{"formula": "ordered GeSe0.75S0.25", "sg": "P-1", "case": "Mg_i, an ordered alloy, with the pure elements as reservoirs", "xc": "DFT-HSE06", "remark": "a lower state may be missing; the guest may have taken a host atom's site; not checked against measurements", "charge-state 0 formation energy (E_F at the VB maximum) [eV]": 0.18}